Calculated properties

crystal  symmetry  case  method  remark  result
H-elimination step cyclo[C(CHCH)CHCHCHCHCH]* → cyclo[C(CHCH)CCHCHCHCH]* + H* on an Mo(321) slab  -  -  harmonic transition-state theory on optB88-vdW//rev-vdW-DF2  the same calculation in rev-vdW-DF2 missed its lab check on barriers  log10 of the rate constant of the forward reaction in s⁻¹ at 200 °C 4.6; log10 of the rate constant of the forward reaction in s⁻¹ at 300 °C 6.0; log10 of the rate constant of the forward reaction in s⁻¹ at 400 °C 7.0; log10 of the site-normalized backward rate constant in s⁻¹ at unit coverages, 300 °C 3.8
hydrogen-covered silicon (001)-2×1 surface with a single subsurface carbon atom immediately under the reacting site  -  reaction Si3H8(g) + H* → SiH3* + Si2H6(g) (exchange with a surface group; the molecule's Si atom gives one of its own H atoms to the leaving group, and takes the surface's) at a surface Si atom, slab model with a 2.36 nm² lateral cell  r²SCAN+rVV10  the saddle covers only part of the step  zero-point energy correction to the activation energy from the adsorbed state -0.08 eV; ZPE contribution to the saddle-point energy relative to the separated reactants -0.05 eV
hydroxylated α-Al$_{2}$O$_{3}$(0001) surface (15.3 bridging OH nm⁻²)  -  reaction (O)2AlEt* + H2O → (O)2Al(OH)* + C2H6 (co-reactant's ligand exchange; following O-H* + AlEt3 → O-AlEt2* + C2H6 and then O-H* + O-AlEt2* → (O)2AlEt* + C2H6; the grafted Al is bonded to one Al, two O and one OH of the surface), slab model with a 1.37 nm² lateral cell  r²SCAN+rVV10  the saddle covers only a later part of the step  transition-state interatomic distance of the Al–O bond made in the reaction 1.73 Å; transition-state interatomic distance of the H–O bond made in the reaction 0.99 Å; transition-state interatomic distance of the H–C bond made in the reaction 1.45 Å; R(O-H) in the transition-state geometry, shorter of the two bonds broken 1.18 Å; transition-state interatomic distance of the O–H bond broken in the reaction, larger of two values 4.89 Å; R(Al-C) in the transition-state geometry, bond broken 2.12 Å
(101)-oriented α-cristobalite SiO$_{2}$ with a single-silanol surface concentration of 4.9 × 10¹⁴ cm⁻²  -  C atom (in C7H9Ru; bonded to 2 H and 2 C) of the adsorbed product of the step O-H* + Ru(EtCp)(dmpd) → O-Ru(EtCp)* + Hdmpd (dmpd = 2,4-dimethylpentadienyl), θ = 0.61 nm⁻²  r²SCAN ΔSCF on r²SCAN+rVV10 geometries  not checked against measurements; the product may have lower forms  core-level C 1s binding-energy shift (relative to C bonded to 2 H and 2 C in gaseous Ru(EtCp)(dmpd)) 0.14 eV; initial-state part of the C 1s shift (relative to C bonded to 2 H and 2 C in gaseous Ru(EtCp)(dmpd)) 0.57 eV; final-state (screening) part of the C 1s shift (relative to C bonded to 2 H and 2 C in gaseous Ru(EtCp)(dmpd)) -0.43 eV
elemental silicon  -  platinum–tin complex (Pt$_{Si}$–Sn$_{Si}$), spin state with total moment 0 μB for defect charge +2 and 1 μB for defect charge +1  HISS + one-dimensional multiphonon theory with HSE06 coupling  the carrier changes its orbital on the way; such values missed their lab check badly, and real capture can be far faster  direct multiphonon hole capture cross-section at 300 K, charge state +1 3.5e-16 cm²
the aqueous cleavage of the Si-O bond of SiF3-OB(OH)2 (a cluster model of borosilicate glass) by F⁻  -  3 further explicit waters, etchant at 1 mol/L, associative path  ωB97M-V/C-PCM//B3LYP-D4  this method missed its lab check  ΔG(separated reactants → reactant complex) at 25 °C 6.7 kJ mol⁻¹; ΔG of the first intermediate (adduct) vs. separated reactants at 25 °C -45.4 kJ mol⁻¹; free energy of the second transition state (formation of the Si–O bond) relative to the isolated reactants at 25 °C -29.8 kJ mol⁻¹; free energy of intermediate 2 (an adduct) with respect to the isolated reactants at 25 °C -38.4 kJ mol⁻¹; free energy of the third transition state (3 hydrogen transfers) relative to the isolated reactants at 25 °C -2.4 kJ mol⁻¹; relative free energy ΔG of the adduct INT3 at 25 °C with the separated reactants as reference -30.4 kJ mol⁻¹
molecule of N$_{2}$ occupying an interstice in an amorphous oxide of Ga and Zn in the atomic ratio 2:1  -  site: beside a void, form at q = 0: N$_{2}$ molecule, metal bonds: none on either N, E$_{C}$ − E$_{F}$ = 0 eV, reference: N$_{2}$(g)  HSE06 (relaxed in HSE06)  a learned potential made the glass; not checked against measurements; without dispersion; one site in one model  defect formation energy E^f[X^q] for q = 0 0.54 eV
elementary step CNH* + * → CN* + H* on NbSi$_{2}$(10$\bar{1}$2) with Si termination  -  -  rev-vdW-DF2  not checked against measurements  Δ$_{r}$E for separately adsorbed species 0.20 eV
aqueous cleavage of the Si-O bond of Si(OH)3-OB(OH)3⁻ (a cluster model of borosilicate glass) by HF with H3O⁺  -  3 additional explicit water molecules, 1 M preassociated etchant, associative pathway  ωB97M-V/SMD//B3LYP-D4  this method missed its lab check  ΔG(separated reactants → reactant complex) at 25 °C -37.5 kJ mol⁻¹; ΔG$_{TS1}$ relative to the sum of the isolated reactants (Si–F bond making, T = 25 °C) 12.7 kJ mol⁻¹; ΔG of the first intermediate (adduct) vs. separated reactants at 25 °C 0.6 kJ mol⁻¹; free energy of intermediate 2 (an adduct) with respect to the isolated reactants at 25 °C -16.9 kJ mol⁻¹; Gibbs free energy of TS3 (H transfer) relative to the separated reactants at 25 °C -4.2 kJ mol⁻¹; relative free energy ΔG of the adduct INT3 at 25 °C with the separated reactants as reference -7.6 kJ mol⁻¹
InGaZnO$_{4}$ in the amorphous state  -  O atom (bonded to 2 In and 1 Ga at 1.85 to 2.22 Å), defect-free quenched configuration #8  HSE06 on r²SCAN geometries  such values missed their lab check; a learned potential made the glass  C_Q (e²qQ/h) of ¹⁷O 5.36 MHz
C54 titanium disilicide  Fddd, orthorhombic  chromium dopant on a titanium site  PBEsol  not checked against measurements  trace of the relaxation volume tensor -7.2 Å³; on-site magnetic moment of the solute 0.0 μB; ΔM$_{tot}$ (defective minus pristine cell) 0.0 μB; dE_f/dε for biaxial strain in the (001) plane, tension positive 111 meV/%; strain derivative of the defect formation energy under uniaxial tension along [100] 50 meV/%
H$_{2}$* ⟶ 2 H* on Al$_{3}$Ti(110) with Al termination  -  -  harmonic transition-state theory on rev-vdW-DF2  this method missed its lab check on barriers; DFT didn't follow the whole path  log10 of the rate constant of the forward reaction in s⁻¹ at 200 °C 5.3; log10 of the rate constant of the forward reaction in s⁻¹ at 300 °C 6.2; log10 of the rate constant of the forward reaction in s⁻¹ at 400 °C 6.7; log10 of the site-normalized backward rate constant in s⁻¹ at unit coverages, 300 °C 7.6; log10 of the reactive sticking coefficient at 300 °C -5.0
pseudomorphic Zn on bare ZrN(100)  -  -  rev-vdW-DF2  the same calculation in r2SCAN+rVV10 missed its lab check on wetting  energy per atom to add ML 1, referenced to strain-free bulk metal (negative if wetting) 0.34 eV; per-atom energy of added monolayer 2 with the unstrained bulk metal as zero 0.09 eV; per-atom energy of added monolayer 3 with the unstrained bulk metal as zero 0.10 eV; excess surface energy of the monolayer-covered substrate over the bare substrate, bulk-metal reference 0.52 J m⁻²; monolayer binding energy per adatom, relative to atoms in vacuum, for the first ML (> 0 if bound) 0.76 eV
gas-phase EI fragmentation (COF)$_{2}$ + e⁻ → [CFCFO]⁺ + O + 2e⁻  -  parent molecule: oxalyl fluoride  PBE0-D3(BJ)//ωB97X-D3(BJ)  -  0 K thermochemical threshold energy 17.92 eV
interstitial H in amorphous Ga-Zn oxide (Ga:Zn = 1:2)  -  156-atom sample no. 3  HSE06  a learned potential made the glass; the activation energy is too high, to judge by measurements  long-range migration enthalpy E$_{m}$ from the ground-state site, q = +1 1.56 eV
atomic F adsorbed on bare GaSb(110)  -  coverage 0.63 per nm²  r²SCAN+rVV10  a self-trapped state could be lower; the gap nearly closes, so it's sensitive to the cell and method  net QTAIM charge of the adsorbate -0.76 e; ΔE$_{vac}$ on adsorption 0.39 eV; absolute Hirshfeld spin moment of the adsorbate 0.01 μB